1. zinc indium gallium oxide (ZnInGaO$_{4}$) (R3m), substitutional platinum on the gallium site, ordered model, charge 0, 1 unpaired electron, directional average: r2SCAN + T-matrix and Boltzmann transport (remark: this method missed its lab check; leaves out scattering by the defect's spin or reorientation; the real, disordered material conducts heat much less well) 300 K lattice thermal conductivity at a defect density of 1E17 cm-3 24.0 W/m-K, κ$_{L}$ at room temperature with 1 × 10¹⁸ defects/cm³ 23.7 W/m-K, κ$_{lat}$(300 K) at a defect concentration of 1×10¹⁹ cm⁻³ 21.9 W/m-K, 300 K lattice thermal conductivity at a defect density of 1E20 cm-3 15.7 W/m-K, phononic thermal conductivity at room temperature with 1 × 10²¹ defects per cubic centimetre 7.69 W/m-K
2. wurtzite GaN (P63mc), Si on N's site, neutral, 1 unpaired electron, 1e20 defects/cm³, averaged over directions: r2SCAN + T-matrix and Boltzmann transport (remark: this method missed its lab check; leaves out scattering by the defect's spin or reorientation; the change in the bonds probably reaches beyond the atoms calculated) lattice thermal conductivity at room temperature with a boundary scattering length of 20 nm 14.6 W/m-K, lattice thermal conductivity at room temperature with a boundary scattering length of 100 nm 29.0 W/m-K, lattice thermal conductivity at room temperature with a boundary scattering length of 1000 nm 47.6 W/m-K
3. wurtzite InN, substitutional vanadium on the indium site, charge state +2, free-carrier scattering neglected, defect concentration 1 × 10²⁰ cm⁻³, directionally averaged: HSE06 (partly with r2SCAN force constants) + T-matrix and Boltzmann transport (remark: the same calculation in r2SCAN missed its lab check on dopants that give free carriers; the defect's scattering is probably a little low; the change in the bonds probably reaches beyond the atoms calculated; from a small supercell, whose images affect the defect strongly) lattice thermal conductivity at room temperature with a boundary scattering length of 20 nm 9.45 W/m-K, lattice thermal conductivity at room temperature with a boundary scattering length of 100 nm 19.6 W/m-K, lattice thermal conductivity at room temperature with a boundary scattering length of 1000 nm 37.8 W/m-K
4. aluminum antimonide (AlSb) (F$\bar{4}$3m), substitutional carbon on the aluminum site, defect charge -1, concentration 1e20 cm⁻³, carrier-phonon scattering not included: r2SCAN + T-matrix and Boltzmann transport (remark: this method missed its lab check on dopants that give free carriers; the defect's scattering is probably a little low) lattice thermal conductivity at room temperature with a boundary scattering length of 20 nm 5.07 W/m-K, lattice thermal conductivity at room temperature with a boundary scattering length of 100 nm 11.5 W/m-K, lattice thermal conductivity at room temperature with a boundary scattering length of 1000 nm 21.4 W/m-K